Within HSE06, CuAg3Cd2Ge2S4Se4 (space group C2) is found to have an enthalpy of mixing ΔH_mix from the Fmm2 end members Cu2CdGeS2Se2 and Ag2CdGeS2Se2 of 6.014 meV atom⁻¹.